According to r²SCAN on r²SCAN+rVV10 geometries, a free-standing (-111) film of 6 cation layers cut from monoclinic (P21/c) HfO2 (bare, doped with 1 Y for Hf and 1 interstitial H per 44 Å² cell, dopants in the middle layers) (remark: not checked against measurements) has a solution energy (taking up bixbyite Y2O3 and H2O and giving off monoclinic HfO2) of 0.218 eV per Y and a doping-induced change in vacuum-level offset (absolute value) of 0.13 eV.